DFT results

LAK + Landauer transport run on Cu at the Σ3 (111)[1-10] symmetric tilt grain boundary in bcc W, interstitial, 5.75 solute atoms per nm² (remark: the same calculation in r2SCAN missed its lab check on pure metals' clean boundaries; may not be converged) finished: excess specific resistance relative to the clean boundary = -0.53 fΩ m², AR = 1.15 fΩ m², average electron reflection coefficient = 45.8 %, G/A (Landauer) = 0.3999 ×10¹⁵ S/m²
r²SCAN + Landauer transport run on Mn impurity in a Σ5(001) twist boundary of FCC Ir, substituted for Ir, areal solute concentration 1.35 atoms/nm² (remark: this method missed its lab check on pure metals' clean boundaries; what a magnetic solute adds depends strongly on the functional; may not be converged) finished: excess specific resistance relative to the clean boundary = 0.070 fΩ m², AR = 0.673 fΩ m², average electron reflection coefficient = 57.7 %, G/A (Landauer) = 0.8571 ×10¹⁵ S/m²
LAK + Landauer transport run on Zn-decorated (21-31) twin boundary of hcp-Ru, substituted for Ru, areal solute concentration 3.21 atoms/nm² (remark: the same calculation in r2SCAN missed its lab check on pure metals' clean boundaries; may not be converged) finished: excess specific resistance relative to the clean boundary = 0.128 fΩ m², AR = 0.906 fΩ m², average electron reflection coefficient = 57.9 %, G/A (Landauer) = 0.6388 ×10¹⁵ S/m²
LAK + Landauer transport run on interstitial F at the Σ7 (321)[-111] symmetric tilt grain boundary in CsCl-type NiAl, 1.09 solutes per nm² of boundary (remark: the same calculation in r2SCAN missed its lab check on pure metals' clean boundaries; may not be converged) finished: excess specific resistance relative to the clean boundary = 0.126 fΩ m²
PBEsol + Landauer transport run on fcc Rh Σ7(321)[-111] symmetric tilt GB with Sn solute, substituted for Rh, areal solute concentration 1.23 atoms/nm² (remark: the same calculation in r2SCAN missed its lab check on pure metals' clean boundaries; may not be converged) finished: excess specific resistance relative to the clean boundary = 0.028 fΩ m², AR = 0.534 fΩ m², average electron reflection coefficient = 55.1 %, G/A (Landauer) = 1.031 ×10¹⁵ S/m²
PBEsol + Landauer transport run on Mg at the Σ3(111)[1-10] coherent twin boundary in fcc Al, substituted for Al, areal solute concentration 7.24 atoms/nm² (remark: the same calculation in r2SCAN missed its lab check on pure metals' clean boundaries; the solute hardly binds there; the solute's site lies off the boundary plane; may not be converged) finished: excess specific resistance relative to the clean boundary = 0.061 fΩ m², AR = 0.192 fΩ m², average electron reflection coefficient = 22.0 %, G/A (Landauer) = 1.147 ×10¹⁵ S/m²